Calculated properties

Formula; Symmetry; Theory; Shear elastic modulus [GPa]; Young's modulus [GPa]; experimental value
LiAl2NbN4; P21; r²SCAN; 76; 193; -
Al2Ge2S7; Pmn21, orthorhombic; r²SCAN; 17; 40; -
Sc2TaB6; P6/mmm, hexagonal; r²SCAN; 239; 533; -
Al2WN3; I4/mmm, tetragonal; r²SCAN; 104; 279; -
Mn4Al4Si3; I4/mmm, tetragonal; r²SCAN; 123; 291; -
Li13Cr3Mn2Si10HF10; P4/mmm, tetragonal; r²SCAN; 82; 195; -
MoReOsB6; Ama2, orthorhombic; r²SCAN; 273; 644; -
CaC; Immm; r²SCAN; 34; 87; -
GdBiFe2O6; R3, rhombohedral; r²SCAN; 61; 160; -
La3MnO7; Cmcm; r²SCAN; 56; 146; -
half-Heusler MgAuSn; -; r²SCAN; 30; 80; -
lepidocrocite (iron oxyhydroxide); Cmc21, orthorhombic; r2SCAN+U+rVV10; 51; 132; -
Ti2SeS3; C2/m; r2SCAN+rVV10; 28; 68; -
V2O5 (vanadium pentoxide); Pnma, orthorhombic; r2SCAN+rVV10; 36; 88; -
Lu2Al3C3N; P63/mmc, hexagonal; r²SCAN; 153; 355; -
MgMnF6; R-3, rhombohedral; r2SCAN+U; 38; 82; -
SrZnSnBi; I4/mmm; r²SCAN; 19; 49; -
YPd; Cmcm; r²SCAN; 28; 77; -
MgSiO3; Pbcn; r²SCAN; 70; 174; "shear modulus = 63 GPa (protoenstatite, 298 K, isotropic average); MgSiO3 (phase not stated): Young's modulus = 90 GPa (ceramic)"
MgBeBN; P63/mmc, hexagonal; r²SCAN; 147; 344; -
PbBi2Se4; R-3m, rhombohedral; r2SCAN+rVV10; 22.3; 55.7; -
β-molybdenum digermanide; I4/mmm, tetragonal; r²SCAN; 151; 353; -
LiAg2SbS4; Pmn21, orthorhombic; r²SCAN; 12; 33; -
ordered Sc0.5Al0.5N; Pna21, orthorhombic; r²SCAN; 67; 177; -